Calculated properties

Compound  Space group  Case  Method  Result
RuPd  P4/nmm  -  r2SCAN  resistivity at 300 K 9.7 μΩ cm
InGaBAlP4  Pm, monoclinic  -2.4% strain applied along the [001] axis  PBEsol  volume 18.8 Å³ per atom